First-principles data

| Formula | Symmetry | System | Method | Result |
|---|---|---|---|---|
| (110) tetragonal HfScN2 surface | P4/mmm | 11.2 Å slab | GGA-PBEsol | vacuum work function 2.20 eV |
| Cu3Au-type Ir3Ti | - | Ta substitutional on Ti, substitution level 1/8 | GGA-PBEsol | average DOS within approximately ±0.4 eV of the Fermi level 0.681 states/eV per atom |
| monoclinic In3Sr2 | C2/m | - | MS-PBEl | average DOS within approximately ±0.4 eV of the Fermi level 0.707 states/eV per atom |
| trigonal Nb2Ta4C3 | P31m | neutral missing Nb atom, 27-atom supercell | r2SCAN+SOC | average DOS within approximately ±0.4 eV of the Fermi level 0.388 states/eV per atom |
| CuAuYSi2 | - | (100)-oriented slab, approximately 10 Å thick, with Cd on the outermost Au sites | r²SCAN | average DOS within approximately ±0.2 eV of the Fermi level 0.423 states/eV per atom |
| (110) monoclinic Sc6As2S surface | C2/m | 3.5 Å slab | optPBE-vdW | average DOS within approximately ±0.2 eV of the Fermi level 1.603 states/eV per atom |
| rhombohedral Sn2GaNiO6 | R3 | - | GGA-PBEsol | calculated band gap E_g 0.00 eV |
| tetragonal AlGaFe | I4mm | neutral missing Fe atom, 27-atom supercell | HSE | calculated widest gap in the density of states around E_F 0.468 eV; calculated HOMO-LUMO gap 0.139 eV |
| monoclinic AlGa5As3Sb3 | Cm | Te substitutional on As (site 3 of 3), substitution level 1/9 | HSE | calculated widest gap in the density of states around E_F 0.847 eV; calculated HOMO-LUMO gap 0.000 eV |
| Ba3CuIn | C2/m | neutral Cu vacancy, 30-atom cell | GGA-PBEsol | average DOS within approximately ±0.4 eV of the Fermi level 1.072 states/eV per atom |
| RhCu2In | I-4m2 | neutral Cu-on-Rh antisite, 32-atom cell, from the pure elements | r²SCAN | formation energy 0.72 eV |
| monoclinic Zn3Cd3TeS3Se2 | Cm | - | GGA-PBEsol | volume 24.3 Å^3/atom |